First-principles data

Calculations on potassium stannate (Cmc2_1) with DFT (r2SCAN) yield a largest squared coupling factor of the longitudinal thickness mode of 3.6 %, a maximum longitudinal piezoelectric coefficient d33 of 14.0 pC/N, a maximum longitudinal piezoelectric constant e33 of 0.46 C m⁻², a maximum effective transverse piezoelectric coefficient e31,f of 0.69 C m⁻², a maximum longitudinal piezoelectric voltage coefficient of 176.4 mV m/N and a max. harvester FoM e31,f²/ε of 5.4 GPa. With r²SCAN+rVV10, we obtain for calcium cadmium arsenide (Ca2CdAs2) (Cmc2_1) a static dielectric constant of 17. With DFT (r2SCAN), we obtain for potassium silver chloride (K3Ag2Cl5) (Imm2) a calculated band gap of 3.1 eV. With DFT (r2SCAN), we obtain for Tm2LiPS2 (R3m) a V/N of 22 Å3/atom.